Computed values

Within LMBJ, CuGaCl₄ (space group I4̄, no. 82) (-2% (001) biaxial strain) is found to have a calculated direct band gap of 2.697 eV.
Within LDA, InAlN₂ (space group Pmm2, no. 25) is found to have a calculated direct band gap of 1.042 eV. In the lab, Al0.5In0.5N (alloy, wurtzite, P63mc) shows an optical gap of 2.56 eV (film, sputtered on sapphire, degenerate n-type 10^20-10^21 cm-3, Burstein-Moss shifted).
germanium diselenide (space group Fdd2, no. 43) was studied in HSE06, where its calculated direct band gap equals 2.630 eV. As measured, GeSe2 (P21/c) has a band gap of 2.5 eV (crystalline).
Within HSEsol, TiSiC₂ (space group R3m, no. 160) (pressurized to 12 GPa) is found to have a calculated direct band gap of 2.224 eV.
Within HSE06, Y₃Sc₂Ga₂N₇ (space group R3̄m, no. 166) (same cell size and shape as Y₃Sc₂Al₂N₇) is found to have a calculated direct band gap of 1.889 eV.
Within DD-r2SCANH+SOC, silver bismuth tungstate (space group I4̄, no. 82) is found to have a calculated direct band gap of 3.886 eV.
Mg₆S₅Se (space group C2/m, no. 12) was studied in LAK, where its calculated direct band gap equals 3.538 eV.
Within HSE06, Mg₂Al₂O₅ (space group Ima2, no. 46) is found to have a calculated direct band gap of 5.029 eV and a harmonic mean of the directional hole effective masses of 1.281 m_e.
CdGa4P4Se (space group R3m) (+3.6% shear strain between [1-100] and [11-20]) was studied in HSE06, where its calculated direct band gap equals 1.955 eV, its strain-induced change in total energy equals 4.388 meV atom⁻¹ and its τ_shear equals 1.792 GPa.
Within revPBE0, Rb₂TlKH₄ (space group Cmmm, no. 65) is found to have a calculated direct band gap of 3.792 eV, a G_Hill of 9.34 GPa, an isotropic Young's modulus in the Voigt–Reuss–Hill (VRH) scheme of 22.33 GPa, a Poisson's ratio ν_H in the Hill approximation of 0.196, a polycrystalline longitudinal sound velocity of 2.694 km/s and a polycrystalline transverse sound velocity of 1.657 km/s.
chalcopyrite AgInS2 (space group I-42d) was studied in PBEsol, where its calculated direct band gap equals 0.256 eV. Experimentally, it has a band gap of 1.9 eV (chalcopyrite).
GaAl₂P₂As (space group I4̄m2, no. 119) was studied in LDA, where its calculated direct band gap equals 1.568 eV.